First-principles data

With DFT-PBEsol, we obtain for Mg<sub>3</sub>La<sub>4</sub>Co<sub>2</sub> in P2/m a lowest zone-center optical phonon frequency (negative if imaginary) of 49.95 cm⁻¹.